DFT results

Compound & System & Theory & Remark & Result \\
\hline
adsorbate-free Pd (111) facet & Cl atom (in Cl3Si; bonded to Si; one of 2 alike) of reacted Si2Cl6 (split into Cl3Si (on Pd), 2 × Cl (on Pd) and ClSi (on Pd)), areal coverage of 0.95 per square nanometer & r²SCAN ΔSCF on r²SCAN+rVV10 geometries & its lab check passed, but had no case like this; other products may be lower & Cl 2p3/2 binding energy (referenced to the Fermi level, calibrated to one measured line) 198.27 eV \\
adsorbate-free Rh (111) facet & Cl atom (in Cl2Si; bonded to Si, and to Rh of the surface) of reacted SiHCl3 (split into Cl2Si (on Rh), H (on Rh) and Cl (on Rh)), areal coverage of 1.01 per square nanometer & RPBE ΔSCF on r²SCAN+rVV10 geometries & its lab check passed, but had no case like this; other products may be lower & Cl 2p3/2 binding energy (referenced to the Fermi level, calibrated to one measured line) 198.81 eV \\
adsorbate-free Co (0001) facet & Cl atom (in ClGa; bonded to Ga) of reacted GaCl3 (split into ClGa (on Co) and 2 × Cl (on Co)), areal coverage of 1.19 per square nanometer & PBEsol ΔSCF on r²SCAN+rVV10 geometries & its lab check passed, but had no case like this; other products may be lower; a charge-transfer final state, so the main line may lie higher & Cl 2p3/2 binding energy (referenced to the Fermi level, calibrated to one measured line) 198.44 eV \\
bare TiO$_{2}$ anatase (101) surface & Cl atom (bonded to Mo, and to Ti of the surface; Cl-Mo 2.43 Å, Cl-surface Ti 2.65 Å) of intact adsorbed MoOCl4, areal coverage of 0.86 per square nanometer & HSE06 ΔSCF on r²SCAN+rVV10 geometries & its lab check passed, but had no case like this; partly dissociated, with a bond stretched by over 18%; at best metastable, as a reacted form is lower & Cl 2p3/2 BE (vs. E$_{vac}$ of the adsorbate-free surface, one-point calibration to experiment) 204.20 eV \\
α-cristobalite SiO2(101) with 4.9 single silanols per nm² & Cl atom (in C2H7Cl2HfN2; bonded to Hf; accepting an H bond from O; one of 2 alike) of the adsorbed product of the step O-HfCl3* + Me2NNH2 → O-HfCl2(NHNMe2)* + HCl (earlier: HfCl4 binds at O-H and loses Cl as HCl), coverage 0.61 per nm² & PBEsol ΔSCF on r²SCAN+rVV10 geometries & its lab check passed, but had no case like this; the product may have lower forms & Cl 2p3/2 BE (vs. E$_{vac}$ of the adsorbate-free surface, one-point calibration to experiment) 204.62 eV \\
adsorbate-free Ir (111) facet & Cl atom (bonded to W, and to Ir of the surface; Cl-W 2.78 Å, Cl-surface Ir 2.38 Å) of intact adsorbed WOCl4, areal coverage of 0.98 per square nanometer & PBEsol ΔSCF on r²SCAN+rVV10 geometries & its lab check passed, but had no case like this; partly dissociated, with a bond stretched by over 18%; at best metastable, as a reacted form is lower & Cl 2p3/2 binding energy (referenced to the Fermi level, calibrated to one measured line) 197.84 eV \\
hydroxylated monoclinic HfO2(-111), with 2.3 terminal OH and 2.3 bridging OH per nm² & Cl atom (in Cl4W; bonded to W) of the adsorbed product of the step O-H* + WCl5 → O-WCl4* + HCl, coverage 0.76 per nm² & r²SCAN ΔSCF on r²SCAN+rVV10 geometries & its lab check passed, but had no case like this; the product may have lower forms & Cl 2p3/2 BE (vs. E$_{vac}$ of the adsorbate-free surface, one-point calibration to experiment) 203.43 eV \\
wurtzite ZnO(10-10) bearing 11.9 F per nm² after fluorination & Cl atom (bonded to Hf, and to 2 Zn of the surface) of intact adsorbed HfCl4, areal coverage of 0.75 per square nanometer & PBEsol ΔSCF on r²SCAN+rVV10 geometries & its lab check passed, but had no case like this; the surface is metastable, as it has a lower form; at best metastable, as a reacted form is lower; a bond of the surface opens & Cl 2p3/2 BE (vs. E$_{vac}$ of the adsorbate-free surface, one-point calibration to experiment) 205.90 eV \\
adsorbate-free Ru (0001) facet & Cl atom (bonded to Si, and to Ru of the surface; one of 2 alike) of intact adsorbed SiMe2Cl2, areal coverage of 0.99 per square nanometer & PBEsol ΔSCF on r²SCAN+rVV10 geometries & its lab check passed, but had no case like this; at best metastable, as a reacted form is lower & Cl 2p3/2 binding energy (referenced to the Fermi level, calibrated to one measured line) 200.20 eV \\
F-covered Si(100)-p(2×1) with all dimers doubly occupied (one F per dimer Si) & Cl atom (bonded to Si of the surface) of reacted ClF3 (split into Cl (on Si) and 3 × F (on Si)), areal coverage of 0.85 per square nanometer & HSE06 ΔSCF on r²SCAN+rVV10 geometries & other products may be lower & Cl 2p3/2 BE (vs. E$_{vac}$ of the adsorbate-free surface, one-point calibration to experiment) 205.76 eV \\
(2×1)-reconstructed Ge(100) surface with one Ge–OH and one Ge–H per dimer, all Ge–OH on the same side of the row & Cl atom (in Cl3Ti; bonded to Ti; one of 3 alike) of the adsorbed product of the step O-H* + TiCl4 → O-TiCl3* + HCl, areal coverage of 0.78 per square nanometer & r²SCAN ΔSCF on r²SCAN+rVV10 geometries & its lab check passed, but had no case like this; the product may have lower forms & Cl 2p3/2 BE (vs. E$_{vac}$ of the adsorbate-free surface, one-point calibration to experiment) 203.75 eV \\
pristine GaN(10-10) & Cl atom (bonded to Ga of the surface) of reacted AlCl3 (split into AlCl2 (on Ga and N) and Cl (on Ga)), areal coverage of 1.01 per square nanometer & PBEsol ΔSCF on r²SCAN+rVV10 geometries & its lab check passed, but had no case like this; other products may be lower & Cl 2p3/2 BE (vs. E$_{vac}$ of the adsorbate-free surface, one-point calibration to experiment) 203.13 eV \\
bare bixbyite In2O3(111) & Cl atom (bonded to 2 In of the surface) of reacted SiHCl3 (split into Cl2HSi (on O) and Cl (on In)), coverage 0.56 per nm² & r²SCAN ΔSCF on r²SCAN+rVV10 geometries & its lab check passed, but had no case like this; other products may be lower & Cl 2p3/2 BE (vs. E$_{vac}$ of the adsorbate-free surface, one-point calibration to experiment) 203.37 eV \\
hydroxylated α-Al2O3(0001), with 15.3 bridging OH per nm² & Cl atom (in Cl2Si; bonded to Si; accepting an H bond from O; Cl-Si 2.19 Å) of the adsorbed product of the step O-H* + O-SiCl3* → (O)2SiCl2* + HCl (earlier: SiCl4 binds at O-H and loses Cl as HCl), coverage 0.73 per nm² & HSE06 ΔSCF on r²SCAN+rVV10 geometries & its lab check passed, but had no case like this; the product may have lower forms & Cl 2p3/2 BE (vs. E$_{vac}$ of the adsorbate-free surface, one-point calibration to experiment) 203.37 eV \\
adsorbate-free Al (111) facet & Cl atom (in Cl3Ti; bonded to Ti, and to Al of the surface; one of 2 alike) of the adsorbed product of the step TiCl4 → TiCl3* + Cl*, areal coverage of 0.91 per square nanometer & RPBE ΔSCF on r²SCAN+rVV10 geometries & its lab check passed, but had no case like this; the product may have lower forms & Cl 2p3/2 binding energy (referenced to the Fermi level, calibrated to one measured line) 198.96 eV \\
pristine InP(110) & Cl atom (bonded to P and In of the surface) of reacted ClF3 (split into Cl (on In and P), 2 × F (on In) and F (on P)), areal coverage of 0.68 per square nanometer & r²SCAN ΔSCF on r²SCAN+rVV10 geometries & its lab check passed, but had no case like this; other products may be lower & Cl 2p3/2 BE (vs. E$_{vac}$ of the adsorbate-free surface, one-point calibration to experiment) 204.91 eV \\
clean C54-TiSi$_{2}$(001) & Cl atom (bonded to Ti of the surface; one of 3 alike) of reacted WCl6 (split into Cl3W (on Si and Ti) and 3 × Cl (on Ti)), areal coverage of 0.64 per square nanometer & PBEsol ΔSCF on r²SCAN+rVV10 geometries & its lab check passed, but had no case like this; the thin slab distorts; the surface is metastable, as it has a lower form; other products may be lower & Cl 2p3/2 binding energy (referenced to the Fermi level, calibrated to one measured line) 197.94 eV \\
adsorbate-free Cu (111) facet & Cl atom (bonded to 3 Cu of the surface; one of 3 alike) of reacted BiCl3 (split into Bi (on Cu) and 3 × Cl (on Cu)), areal coverage of 1.14 per square nanometer & PBEsol ΔSCF on r²SCAN+rVV10 geometries & its lab check passed, but had no case like this; other products may be lower & Cl 2p3/2 binding energy (referenced to the Fermi level, calibrated to one measured line) 198.40 eV \\